- W(110) with 8.0 F per nm² on its terrace, etch step *WOF + *F → WOF2(g) (the W is an adatom, and takes F from the terrace), 1.13 nm² cell: r²SCAN+rVV10 (remark: other bonds change too; the saddle may be that of another motion) W-F separation at the saddle point (bond formed in the reaction) 2.14 Å, W-F distance at the transition state, a bond that the reaction breaks, shorter of two 2.19 Å, W-F interatomic distance at the saddle point, longer of two bonds the reaction breaks 3.76 Å, lower-bound estimate of the imaginary harmonic frequency at the transition state 69 cm^-1